Computed values

TiRh2Si (I4/mmm) / MACE-MPA-0 (machine-learned potential) / E_form: -0.88 eV per atom
Fe13Ge3 (Pm-3m, cubic), substitutional Mg on the Fe site (site 2 of 4), substituted fraction x = 1/26 / DFT-PBEsol / substitutional energy: 0.78 eV
Cd5CuZnSTe6 (P1), close pair / DFT-r2SCAN / cell parameter a: 7.683 Å / b: 8.871 Å / cell parameter along the c axis: 14.09 Å / closest separation of the Cu atom pair: 4.298 Å
PdNi3 (C2/m) / DFT-PBEsol / D(E) averaged from about 0.2 eV below to about 0.2 eV above E_F: 1.632 states/eV per atom / Fermi-surface average of v_F: 2.384 10⁵ m/s / spin polarization near the Fermi level: -79.33 % / Voigt–Reuss–Hill shear modulus: 91.31 GPa / E_VRH: 240.4 GPa / max. atomic spin moment m_s: 0.731 Bohr magnetons
Hf2N (P-3m1), (10-10) surface, 8.3 Å film / DFT-HSE06 / WF: 3.57 eV
TaSiGe2 (P-4m2, tetragonal) / PET-OMat-S (machine-learned potential) (remark: doubtful: the cell and its end members may not have kept one structure) / ΔE_mix vs. F-43m SiGe and F-43m TaGe: 113.7 meV atom⁻¹
La2CoPdC (P4/mmm), Ag substituting for Pd, 1 in 6 / r2SCAN+rVV10 / D(E) averaged from about 0.4 eV below to about 0.4 eV above E_F: 0.510 states/eV per atom
In6GaBi2, (001) film, thickness: approx. 8 Å, indexing: ordered cell / DFT-r2SCAN / WF: 3.69 eV
Ru3Rh2CoAl6(001) surface (Immm, orthorhombic), 12.5 Å thin film / WC (remark: doubtful: it includes the strain energy of another functional's geometry) / surface energy γ: 2.56 J/m^2
Ga6NP5 (C222, orthorhombic), neutral P monovacancy (site 2 of 3), 24-atom cell, μ_i = μ_i(pure element) / revTPSS (remark: doubtful: it includes the strain energy of another functional's geometry) / defect formation enthalpy ΔH_f: 2.70 eV
NiSnSb(100) surface (Pmn21, orthorhombic), 10.3 Å thin film / DFT (LDA) / D(E) averaged from about 0.2 eV below to about 0.2 eV above E_F: 0.564 states/eV per atom
Mn2Ag13Bi6O18 (R3m, rhombohedral), dopants far apart / DFT-HSE06 (remark: doubtful: it includes the strain energy of another functional's geometry) / energy change ΔE on forming the pair from isolated defects: 1.387 eV